DFT results

PBEsol ΔSCF on r2SCAN+rVV10 geometries run on bare CoSi2(111), ending in a Si-Co-Si trilayer, surface Si atom (bonded to 3 Co and 2 Si, and to C of the adsorbate; level with the adsorbate-free surface's top heavy atom; one of 2 alike) beside intact adsorbed thiophene, coverage 0.91 per nm² (remark: its lab check passed, but had no case like this) finished: Si 2p3/2 core-level binding energy (CLBE, Fermi-level reference, aligned to one measured peak) = 99.43 eV, ΔBE(Si 2p3/2) vs. the substrate peak = -0.15 eV
PBEsol on HSE06 geometries run on model 3 of the polar SiO2/4H-SiC interfaces, interstitial C (charge 0; 0.4 Å into the amorphous SiO2 from the interface at the C face (000-1) of 4H-SiC; nearest its centre are C at 0.0 Å, O at 1.3 Å and C at 1.4 Å) in a stack (remark: atoms' shifts narrowly missed their lab check; one small model of the interface; a lower structure may be missing) finished: defect-induced initial-state ΔEB(Si 2p) for one atom at a distance of 2.6 Å from the defect center = 0.42 eV, defect-induced initial-state ΔEB(Si 2p) for one atom at a distance of 2.8 Å from the defect center = 0.31 eV, defect-induced initial-state ΔEB(C 1s) for one atom at a distance of 2.9 Å from the defect center = -0.47 eV, defect-induced initial-state ΔEB(O 1s) for one atom at a distance of 2.9 Å from the defect center = -0.36 eV, defect-induced initial-state ΔEB(C 1s) for one atom at a distance of 3.1 Å from the defect center = 0.12 eV, defect-induced initial-state ΔEB(O 1s) for one atom at a distance of 3.1 Å from the defect center = 0.20 eV
transition-state theory on r2SCAN+rVV10 run on bare Ru(0001), dicarbonyl(cyclopentadienyl)(ethyl)ruthenium adsorbed on a full inhibitor layer of butanethiol (bound by BuSH → C4H9S* + ½ H2; 5.7 per nm²), less one molecule per cell,, 1.57 nm² cell, gas at 10 Pa (remark: not checked against measurements; with estimated vibrations) finished: log10 of the equilibrium fractional coverage by the intact molecule at 250 °C, ignoring reactions = -9.1
r2SCAN+rVV10 run on hexagonal wurtzite ZnO(0001) surface hydroxylated with 5.6 bridge-bonded OH per nm², reaction O-ZnEt* + O3 → O-Zn(OOOEt)* (oxidant's insertion; following O-H* + ZnEt2 → O-ZnEt* + C2H6; the grafted Zn is bonded to one O and one OH of the surface), 1.08 nm² cell (remark: the polar slab has an unscreened field) finished: qB(reacting Zn, TS) = 1.29 e, qB(reacting C, TS) = -0.07 e
ωB97M-V//ωB97X-D3(BJ) run on dissociative electron capture by gaseous SiFCl to give SiCl⁻ and atomic fluorine (remark: not checked against measurements) finished: Eth (thermochemical, 0 K) = 5.30 eV
transition-state theory on HSE06-D3(BJ)//r2SCAN+rVV10 run on H-covered Ge(001)-2×1, with its top layer of Si, reaction H* + H* → H2(g) (recombinative desorption) with one atom from each of two neighbouring top atoms that aren't dimerised (SiH-H and SiH-H), 2.56 nm² cell (remark: r2SCAN+rVV10 missed its lab check on barriers; a lower path may exist) finished: common logarithm of the reaction rate constant over the barrier (s⁻¹) at T = 300 °C = -7.8, common logarithm of the reaction rate constant over the barrier (s⁻¹) at T = 400 °C = -4.3, common logarithm of the reaction rate constant over the barrier (s⁻¹) at T = 500 °C = -1.7
PBEsol on r2SCAN+rVV10 geometries run on a shorted capacitor of tetragonal (P4mm) PbTiO3 (001) between Pt(001) electrodes, 17 cation planes thick, ending in PbO, fcc Pt strained to fit the film, abrupt single-domain model, with Sr in place of all the outermost cations at its top interface, polarized toward the top interface (remark: not checked against measurements; carriers spilled into the film in r2SCAN+rVV10, so barriers and fields reflect a pinned band edge, not the interface) finished: through-thickness electric field in the film (positive along P, negative against it) = -3.9 MV/cm
ωB97M-V//ωB97X-D3(BJ) run on SnH3⁻ formation through loss of neutral NH2 in DEA to gaseous SnH3(NH2) (remark: not checked against measurements) finished: Eth (thermochemical, 0 K) = 1.26 eV